With DFT (PBE), we obtain for trigonal VZrS$_2$Se$_2$ (space group P$\bar{3}$m1, no. 164) ((0001) plane strained biaxially by +1.5%) a magnetic moment of 0.2 Bohr magnetons per atom.
With DFT (PBE), we obtain for tetragonal RuNi$_6$Al (space group P4/mmm, no. 123) (under uniaxial strain of +1.6% in the [110] direction, other dimensions fixed) a magnetic moment of 0.5 Bohr magnetons per atom.